We ran PBEsol on the neutral point defect Ca_i in tetragonal CaIr3Ti2 [P4/mmm] (relative to the pure elements, supercell of 54 atoms) and found that its E_f is 5.6 eV.
We ran PBEsol on the neutral point defect Vac_Pd (8-fold site) in tetragonal HfPd2Ti3 [P4mm] (relative to the pure elements, supercell of 24 atoms) and found that its E_f is 2.5 eV.
We ran optB88-vdW on a neutral Au interstitial in Ca2Au3Zn6 [P31m] (33-atom cell, from the pure elements) (remark: doubtful: it includes the strain energy of another functional's geometry) and found that its E_f is 0.3 eV.
We ran N12 on the neutral point defect As_i in tetragonal As3GeLa2Pd4 [P-4m2] (relative to the pure elements, supercell of 30 atoms) (remark: doubtful: it includes the strain energy of another functional's geometry) and found that its E_f is 1.7 eV.
We ran HSE06 on the neutral point defect Se_Ni (6-fold site) in tetragonal Ni5PdSe8 [I-4m2] (relative to the pure elements, supercell of 28 atoms) (remark: doubtful: it includes the strain energy of another functional's geometry) and found that its E_f is 2.6 eV.
We ran HSE06 on the neutral point defect Cu_i in monoclinic HgS8Zn7 [Cm] (relative to the pure elements, supercell of 32 atoms) (remark: doubtful: it includes the strain energy of another functional's geometry) and found that its E_f is 2.5 eV.
We ran r2SCAN+rVV10 on the neutral point defect Vac_Ti (site 7 of 9) in orthorhombic Si3Ti13 [Pmm2] (Si-rich environment, 32 atoms per supercell) and found that its E_f is 1.3 eV.
We ran r2SCAN+SOC on the neutral point defect Li_i in orthorhombic C4Si3Ta [Amm2] (relative to the pure elements, supercell of 32 atoms) (remark: doubtful: it includes the strain energy of another functional's geometry) and found that its E_f is 1.1 eV.